Within transition-state theory on r2SCAN+rVV10, the reaction Cl* + Si2H6 → SiH3* + SiH3Cl on Cl/Si₀.₅Ge₀.₅(100)-(2×1) (two Cl per dimer, one on each atom) (in-plane cell area 1.22 nm², pressure of the gas 10 Pa) (remark: this method missed its lab check on sticking probabilities; a lower, reacted state exists; one random arrangement of the alloy; with estimated vibrations) is found to have a log₁₀ of the Arrhenius prefactor for the surface reaction starting from the adsorbed state, in s⁻¹, at 250 °C of 11.1 and a log10 of the forward rate constant from the adsorbed state (s⁻¹) at 250 °C of -5.6. Within transition-state theory on HSE06-D3(BJ)//r2SCAN+rVV10, the reaction [C5H13O2Si]* + Hf(NMe2)4 → NMe2* + [C5H13O2Si]Hf(NMe2)3* (Hf(NMe2)4 = tetrakis(dimethylamido)hafnium) at a full inhibitor layer of trimethoxy(propyl)silane (bound by Si(nPr)(OMe)3 + H* → SiC5H13O2* + CH4O; 2.3 per nm²) on hydroxylated m-ZrO₂(-111) surface (4.5 bridging OH/nm²) (in-plane cell area 1.33 nm², pressure of the gas 10 Pa) (remark: not checked against measurements; from a constrained structure, not a true saddle; the final products' energy is unknown; with estimated vibrations) is found to have a log₁₀ of the net reaction rate per surface site (s⁻¹) at 150 °C, side reactions ignored of -48.7, a log₁₀ of the net reaction rate per surface site (s⁻¹) at 250 °C, side reactions ignored of -41.0 and a log₁₀ of the net reaction rate per surface site (s⁻¹) at 350 °C, side reactions ignored of -35.7. An O atom (bonded to 1 In and 3 Zn; 3.47 Å from the defect) at interstitial H (charge +1; as a hydroxyl; nearest metals Ga at 2.5 Å, In at 2.8 Å, In at 2.9 Å, In at 3.0 Å and In at 3.0 Å) in InGaZnO₄ in a low-density amorphous state at 4.75 g/cm³ was studied in LAK on r2SCAN geometries (remark: such values missed their lab check; a learned potential made the glass; includes a lasting rearrangement of the glass), where its oxygen-17 quadrupolar coupling C_Q equals -1.08 MHz. Within r2SCAN + harmonic transition-state theory, V_O near the a-Al₂O₃/a-InGaZnO₄ interface (1.5 Å into the amorphous InGaZnO4 from interface 1, total charge +2, reaction: H in the O vacancy + H on a nearby anion → the vacancy + H2) (remark: one path at one site in one model; only H's modes are counted; no tunnelling; not checked against measurements) is found to have a KIE (kH/kD) of the forward reaction at 125 °C of 2.2 and a KIE (kH/kD) of the forward reaction at 400 °C of 1.7. Within HSE06 on r2SCAN+rVV10 geometries, a parallel bilayer of WS2 in AbA BcB stacking (at +2% biaxial strain, sites lettered from the bottom, anions in capitals) (remark: not checked against measurements) is found to have a Γ-point valence band edge referenced to the upper vacuum level of -5.634 eV, a VBM weight on layer 1 from the bottom of 46 %, a VBM weight on layer 2 from the bottom of 54 %, a vacuum-aligned CBM at K (top-side vacuum reference) of -4.251 eV, a layer 1 character of the conduction-band minimum (bottom layer = 1) of 100 % and a layer 2 character of the conduction-band minimum (bottom layer = 1) of 0.00 %. Within DFT (r2SCAN), an In atom (bonded to 6 O at 2.08 to 2.36 Å) in amorphous indium gallium oxide with an atomic In:Ga ratio of 1:2 (pristine structure from quench run 1) (remark: such values missed their lab check, which had only other elements; a learned potential made the glass; the sign means little, as η is near 1) is found to have a ¹¹⁵In C_Q of -222 MHz and an asymmetry parameter η of the electric field gradient tensor of 0.92. scandium-doped wurtzite AlN (16.7% of cation sites) ((0001)-oriented film at -2% biaxial strain, single Al₄₀Sc₈N₄₈ special quasirandom structure) was studied in DFT-PBEsol (remark: not checked against measurements), where its stiffened longitudinal acoustic velocity along c equals 10.01 km s⁻¹. Within CCSD(T)//ωB97X-D3(BJ), cleavage of the Ru(O)H₂–O bond in gas-phase RuO₂H₂ (remark: not checked against measurements; some of this molecule's thresholds have a large triples correction) is found to have a bond dissociation energy at 0 K of 5.67 eV.